DFT results

Pm-3m MgAg(100) on R-3c GaBO3(10-14) by r2SCAN+rVV10 (remark: this method failed a lab check: work of separation) → work of separation 1.38 J/m²
NiAl(110)/Si2N2O(110) interface by r2SCAN+rVV10 (remark: this method failed a lab check: work of separation) → work of separation 1.71 J/m²
Pnma Ir3Si4(100) on P-3m1 La2O3(01-11) by r2SCAN+rVV10 (remark: this method failed a lab check: work of separation) → work of separation 1.80 J/m²
Li2CN2(101)/SnO(001) interface by r2SCAN+rVV10 → work of separation 0.21 J/m², shortest distance across 3.22 Å, interface dipole -0.11 eV
Fdd2 Au2O3(100) on P63/mmc GaSe(0001) by r2SCAN+rVV10 → work of separation 0.45 J/m², shortest distance across 2.52 Å, interface dipole 1.33 eV
AgYTe2(001)/Ca3VN3(100) interface by r2SCAN+rVV10 → work of separation 0.89 J/m², shortest distance across 2.18 Å, interface dipole 2.12 eV
BiOF(001)/AlInAs2(001) [zincblende (100)] interface by r2SCAN+rVV10 → work of separation 0.45 J/m², shortest distance across 2.31 Å, interface dipole -0.67 eV
Sr2NI(0001)/Ba2HfS4(110) interface by r2SCAN+rVV10 → work of separation 0.53 J/m², shortest distance across 3.00 Å, interface dipole 0.32 eV